DFT results

rev-vdW-DF2 gives I1 P1 Sb2 Te1 (space group R3m, no. 160) a cell volume per atom of 30.1 A^3/atom.

r2SCAN predicts that Hf4N (space group Pm-3m) has a magnetization M of 0.00 μB per atom.

r2SCAN predicts that the Mo1 Ti3 (100) surface (space group Immm, no. 71) has a work function of 4.43 eV.

linear response in r²SCAN gives Co2 Ge6 Ni1 (space group P-3m1, no. 164) (spin-orbit: if heavy) an EPC constant λ of 0.37.

r2SCAN gives K2Au (space group Fm-3m) a ρ of 3.66 g/cm^3, a cohesive energy of 1.89 eV/atom and a DOS at the Fermi level of 0.567 per eV per atom.

Boltzmann equation in r²SCAN predicts that Al2 Ga2 O7 Pb1 (space group C2/c, no. 15) (temperature: 300) has an isotropic average of the lattice thermal conductivity tensor at room temperature (Boltzmann transport, r2SCAN meta-GGA) of 3.93 W m-1 K-1, a smallest eigenvalue of the κL tensor at room temperature (r2SCAN-BTE) of 2.83 W m-1 K-1, a κph anisotropy ratio (max/min, 300 K, r2SCAN-BTE) of 2.13, a r2SCAN average phonon linewidth-to-frequency ratio at room temperature of 1.8 % and a proportion of the phonon thermal conductivity due to interband tunnelling at room temperature in r2SCAN of 12 %.

r2SCAN gives Ag1 Cs3 (space group P21/m, no. 11) a ΔEf of 0.03 eV/atom.

r²SCAN+U+rVV10 predicts that SrPb3Mn4S4Br8 (space group Pm) has a bulk modulus B0 of 38 GPa.